First-principles data

Compound	Space group	Functional	Result
KPbBr3	Cmcm	the RPA on the volume (on PBEsol's orbitals)	RPA atomic volume 33.90 A^3/atom
ScCo₄Si₂	P4₂/mnm, No. 136	r2SCAN meta-GGA	V/N 12.6 A^3/atom
Au₃SBr	R3m, No. 160	HSE06 hybrid DFT	computed Eg (direct) 2.96 eV
CsAgCdO₂	P2/c, No. 13	r²SCAN+rVV10	net spin moment 0.00 μB per atom